DFT results

At the transition-state theory on HSE06-D3(BJ)//r2SCAN+rVV10 level, the etch step (*O)3Si(OH) + HF(g) + HF(g) → (*O)2SiF(OH) + *OH + HF(g) (HF breaking the Si-O back bond, with a second HF as the proton's relay) on a-SiO2 (1.4 free OH nm⁻²) (Si center with Si-O distances of 1.62, 1.63, 1.65 and 1.66 Å before reaction, 1.66 Å bond cleaved, 1.45 nm² simulation cell) (remark: r2SCAN+rVV10 missed its lab check on barriers; a higher saddle may lie on the way; one patch of a glass that a learned potential made; one site of one small amorphous model; the barrier may be largely the molecule's release from another site; the surface is metastable, as it has a lower form) shows a decadic logarithm of the barrier-crossing rate constant in s⁻¹ from the adsorbed state at 25 °C of -3.9 and a decadic logarithm of the barrier-crossing rate constant in s⁻¹ from the adsorbed state at 250 °C of 3.4.